First-principles data

* Hf2Zr2C3 (R3m): PET-MAD-S 1.6 (machine-learned potential) VRH shear modulus G 90.03 GPa, Young's modulus E in the Hill approximation 220.8 GPa, C11 320.7 GPa, C12 74.33 GPa, C13 47.44 GPa, C33 244.9 GPa